First-principles data

PET-OMat-S (machine-learned potential) run on InAl₃Sb₂P₂ (P3m1) finished: polycrystalline shear modulus in the Voigt-Reuss-Hill approximation = 29.10 GPa, VRH Young's modulus = 74.52 GPa, elastic constant C11 = 98.56 GPa, elastic constant C12 = 39.74 GPa, elastic constant C13 = 27.86 GPa, elastic constant C33 = 121.1 GPa
Stillinger-Weber (force field) run on Cd₃Zn₃S₂Se₄ (P3m1) finished: polycrystalline shear modulus in the Voigt-Reuss-Hill approximation = 33.29 GPa, VRH Young's modulus = 85.14 GPa, elastic constant C11 = 115.9 GPa, elastic constant C12 = 44.61 GPa, elastic constant C13 = 37.00 GPa, elastic constant C33 = 109.1 GPa
PET-OMat-S (machine-learned potential) run on Sc₄AsP₂Te (Cmmm) finished: polycrystalline shear modulus in the Voigt-Reuss-Hill approximation = 53.49 GPa, VRH Young's modulus = 132.5 GPa, Poisson's ratio (Voigt–Reuss–Hill average) = 0.239, polycrystalline longitudinal sound velocity = 5.944 km/s, polycrystalline shear wave velocity = 3.482 km/s, Debye temperature (elastic) = 417.2 K
MACE-MPA-0 (machine-learned potential) run on HfNi2Cu (P4/mmm) finished: polycrystalline shear modulus in the Voigt-Reuss-Hill approximation = 56.60 GPa, VRH Young's modulus = 151.1 GPa, elastic constant C11 = 190.3 GPa, elastic constant C12 = 139.2 GPa, elastic constant C13 = 119.7 GPa, elastic constant C33 = 239.4 GPa
PBEsol run on CrAs2 (P63/mmc) finished: polycrystalline shear modulus in the Voigt-Reuss-Hill approximation = 47.85 GPa, VRH Young's modulus = 125.4 GPa, elastic constant C11 = 137.1 GPa, elastic constant C12 = 86.01 GPa, elastic constant C13 = 68.59 GPa, elastic constant C33 = 320.9 GPa
r²SCAN run on Ti₃SnO₈ (C222) finished: polycrystalline shear modulus in the Voigt-Reuss-Hill approximation = 55.59 GPa, VRH Young's modulus = 152.0 GPa, max. Γ phonon freq. (computed cell) = 816.7 cm-1, alloy formation enthalpy from the I41/amd parent compounds TiO₂ and SnO₂ = 20.63 meV per atom, Poisson's ratio (Voigt–Reuss–Hill average) = 0.367, polycrystalline longitudinal sound velocity = 7.691 km/s
MACE-MPA-0 (machine-learned potential) run on Cd₃SbClI₂ (Pm) finished: polycrystalline shear modulus in the Voigt-Reuss-Hill approximation = 5.36 GPa, VRH Young's modulus = 14.17 GPa, Poisson's ratio (Voigt–Reuss–Hill average) = 0.321, polycrystalline longitudinal sound velocity = 2.156 km/s, polycrystalline shear wave velocity = 1.106 km/s, Debye temperature (elastic) = 107.4 K
PBEsol run on Sn2Pb2S3Se (Cm) finished: polycrystalline shear modulus in the Voigt-Reuss-Hill approximation = 30.85 GPa, VRH Young's modulus = 78.00 GPa, max. Γ phonon freq. (computed cell) = 215.8 cm-1, Poisson's ratio (Voigt–Reuss–Hill average) = 0.264, polycrystalline longitudinal sound velocity = 3.767 km/s, polycrystalline shear wave velocity = 2.132 km/s
PBEsol run on AuTlSe2 (C2) finished: polycrystalline shear modulus in the Voigt-Reuss-Hill approximation = 10.58 GPa, VRH Young's modulus = 27.01 GPa, Poisson's ratio (Voigt–Reuss–Hill average) = 0.277, polycrystalline longitudinal sound velocity = 2.001 km/s, polycrystalline shear wave velocity = 1.112 km/s, Debye temperature (elastic) = 122.7 K
r²SCAN run on HgCd₃Te₄ (I4̄2m) finished: polycrystalline shear modulus in the Voigt-Reuss-Hill approximation = 14.02 GPa, VRH Young's modulus = 37.69 GPa, elastic constant C11 = 51.47 GPa, elastic constant C12 = 34.86 GPa, elastic constant C13 = 34.88 GPa
MACE-MPA-0 (machine-learned potential) run on Ti₂NbAl₅ (Pmmm) finished: polycrystalline shear modulus in the Voigt-Reuss-Hill approximation = 72.12 GPa, VRH Young's modulus = 183.6 GPa, Poisson's ratio (Voigt–Reuss–Hill average) = 0.273, polycrystalline longitudinal sound velocity = 7.435 km/s, polycrystalline shear wave velocity = 4.157 km/s, Debye temperature (elastic) = 545.7 K
PBEsol run on SrAl₂HfO₆ (R3) finished: polycrystalline shear modulus in the Voigt-Reuss-Hill approximation = 96.44 GPa, VRH Young's modulus = 242.3 GPa, elastic constant C11 = 354.6 GPa, elastic constant C12 = 137.2 GPa, elastic constant C13 = 71.45 GPa